{"formula": "HgMg2SeTe2", "sg": "I-4m2", "case": "+3.6% biaxial (001) strain at constant perpendicular cell length", "xc": "PBEsol", "min. optical phonon freq. at Γ (imag. as negative) [1/cm]": 32.22}
{"formula": "PbSn3O4", "sg": "Cm", "xc": "rev-vdW-DF2", "cell volume per atom [Å³ per atom]": 18.2}